Computed values

[r2SCAN+rVV10] hydroxylated α-cristobalite SiO2(101) (single silanols, 4.9 OH/nm²), band of the Hf-O stretch of O bonded to Hf and Zr (mixed with the Zr-O stretch of O bonded to Hf and Zr; one mode per cell) at the reacting site after the step Zr-O-H* + HfCl4 → Zr-O-HfCl3* + HCl (earlier: ZrCl4 binds at O-H and loses Cl as HCl, then H2O replaces the grafted group's Cl with OH, releasing HCl (three times)), slab model with a cell area of 1.6 nm² (remark: the product may have lower forms; less sure, as it couples to atoms that were held): band composition (share of the assigned motion) = 40 %